Simulation summary

Ti2Ni7 (P-31m, No. 162)
functional: r2SCAN
volume per atom: 11.3 Å^3/atom

SrMnGe (P4/nmm), pair: Ge Mn
functional: a learned potential, in random cells that it relaxed and DFT didn't
MLIP ordering energy (MLIP-relaxed cells, no DFT relaxation): 285 meV atom⁻¹

gamma-GaSe (R3m)
functional: rev-vdW-DF2
ΔE_f: -0.56 eV per atom
experiment: GaSe (phase not stated): formation enthalpy = -161.2 kJ/mol

YPO4 (P21/c)
functional: r2SCAN
net magnetic moment μ: 0.00 Bohr magnetons per atom

LiAg2SbS4 (I-4)
functional: HSE06
theoretical direct band gap: 1.85 eV
theoretical band-gap energy (incl. SOC): 1.84 eV

(111) W4Ir4In3Ga surface (P-43m, No. 215)
functional: PBEsol
surface energy: 2.05 J/m2

Li2Ca2MgSn2Te6 (R3m, No. 160)
functional: DD-RSH-CAM with spin-orbit coupling
theoretical energy band gap: 1.15 eV

SbAs3 (Cm)
functional: HSE06
theoretical direct band gap: 0.40 eV
theoretical band-gap energy (incl. SOC): 0.36 eV

alpha-manganese molybdate (C2/m, No. 12)
functional: r2SCAN+U
O₂ evolution overvoltage: 0.87 V
reaction Gibbs energy ΔG of the OH-to-O step: 2.10 eV
OH adsorption free energy: 1.38 eV
abs(ΔG_O* − ΔG_OH* − 1.6 eV): 0.50 eV

Ag2TaNbO6 (C2/m), (110) surface, slab: large
functional: the study of adsorption in HSE06 (starting from r2SCAN's structures)
E_ads of CO (HSE06): -0.33 eV

Na7O2(PO4) (P21, No. 4)
functional: r2SCAN
ρ: 2.53 g/cc
E_hull (compound itself excluded from the hull): 27 meV atom⁻¹
cohesive energy: 3.91 eV per atom

KBaPdTaO6 (F-43m)
functional: r2SCAN+rVV10
volume per atom: 12.6 Å^3/atom

Ti5CN3 (R3, No. 146)
functional: r2SCAN
area-averaged γ of the equilibrium crystal shape (ECS): 1.73 J/m2
area fraction of the dominant facet family in the Wulff shape: 100 %
ECS flatness: 1.01
crystal elongation from the Wulff construction: 1
particle sphericity from the Wulff construction: 0.81
formation energy at a particle size of 5 nm: -1.422 eV per atom

RbZn13 (Fm-3c, No. 226), face: (1 0 0)
functional: r2SCAN
area-averaged γ of the equilibrium crystal shape (ECS): 0.91 J/m2
ECS flatness: 1
crystal elongation from the Wulff construction: 1
particle sphericity from the Wulff construction: 0.98
formation energy at a particle size of 5 nm: 0.031 eV per atom
proportion of the equilibrium crystal habit covered by {100} faces: 26 %

β-indium sulfide, H_i defect
functional: a hydrogen-like model (on r2SCAN's band mass)
remark: a hydrogen-like estimate
DD-RSH-CAM depth of the defect's deepest level from the nearer band edge: 0.02 eV
DD-RSH-CAM donor ionization energy of interstitial hydrogen (level below E_C): 0.02 eV

CuSb31O48 (P1)
functional: HSE06
net magnetic moment μ: 0.00 Bohr magnetons per atom

Er3Ru2GaGe2 (C2/m)
functional: r2SCAN
ρ: 9.77 g/cc
electronic DOS g(E_F): 0.58 per eV per atom

Sr2MgTeO6 (C2/m, No. 12)
functional: HSE06
theoretical energy band gap: 4.58 eV

KAc3GeTe3 (R3m, No. 160)
functional: r2SCAN+rVV10
net magnetic moment μ: 0.00 Bohr magnetons per atom

ScFeP (P-62m, No. 189)
functional: r2SCAN
ρ: 5.16 g/cc
E_hull (compound itself excluded from the hull): 106 meV atom⁻¹
cohesive energy: 5.05 eV per atom
electronic DOS g(E_F): 0.37 per eV per atom

Sc6Ta2C7 (Fm-3m)
functional: LDA
volume per atom: 12.2 Å^3/atom

(211) Zr4Mn3Fe3Co2 surface (Amm2, No. 38)
functional: r2SCAN
surface energy: 2.29 J/m2

Cs2C9 (P6/mmm, No. 191)
functional: r2SCAN+rVV10
volume per atom: 13.0 Å^3/atom

La2CdAsP3 (P21, No. 4)
functional: r2SCAN
shear elastic modulus: 40 GPa
tensile modulus: 100 GPa